{"formula": "RuAl2", "sg": "Cmcm", "xc": "HSE06", "B0 [GPa]": 183}
{"formula": "Cr1 Fe1 V2", "sg": "Fm-3m, cubic", "case": "lattice parameters set to V₂MoFe values", "xc": "MACE-MPA-0 (machine-learned potential)", "B0 [GPa]": 137}